First-principles data

NiAl (Pm-3m), B trapped at a vacancy of Ni, B next to 8 Al and 6 Ni / PBEsol on rescaled r2SCAN geometries (remark: not checked against measurements) / Eb of interstitial B to the vacancy (no ZPE, Eb > 0 for attraction): 1.26 eV / Eb(B–vacancy) for interstitial B (positive = bound, incl. r²SCAN ZPE): 1.34 eV